## HgBeZn₂S₂Se₂ in P2, #3
GGA-PBEsol results
formation energy from the elements: -0.6 eV atom⁻¹

## Mo₆B₂Ge in P312, #149
MS-PBEl results
formation energy from the elements: 0.3 eV atom⁻¹

## B11 TiAu in P4/nmm
HSE06 hybrid DFT results
remark: doubtful: it includes the strain energy of another functional's geometry
formation energy from the elements: -0.4 eV atom⁻¹

## TaBiO5 in C2/c
r2SCAN meta-GGA results
formation energy from the elements: -1.8 eV atom⁻¹

## ScSb3Se6 in R3m
r2SCAN+rVV10 results
remark: doubtful: it includes the strain energy of another functional's geometry
formation energy from the elements: -0.7 eV atom⁻¹

## In₂Ga₃P₃O₃ in Pmm2, #25
HSE06 hybrid DFT results
remark: doubtful: it includes the strain energy of another functional's geometry
formation energy from the elements: -0.9 eV atom⁻¹

## Mg₄Sn₃GeP₈ in P1, #1
r2SCAN meta-GGA results
remark: doubtful: two programs disagree under PBEsol
formation energy from the elements: -0.4 eV atom⁻¹

## Y₆Sb₃Te₂Se in C2/m, #12
r2SCAN+SOC results
formation energy from the elements: -1.6 eV atom⁻¹

## Zr4CN3 in Pm-3m
DFT-LDA results
formation energy from the elements: -1.9 eV atom⁻¹

## TaGa₂F₈ in C2/m, #12
r2SCAN meta-GGA results
remark: doubtful: it includes the strain energy of another functional's geometry
formation energy from the elements: -2.8 eV atom⁻¹

## La2YF3At6 in Cm
rVV10 results
formation energy from the elements: -2.4 eV atom⁻¹

## MoSi₅Ge₆ in P3m1, #156
r2SCAN meta-GGA results
formation energy from the elements: 0.3 eV atom⁻¹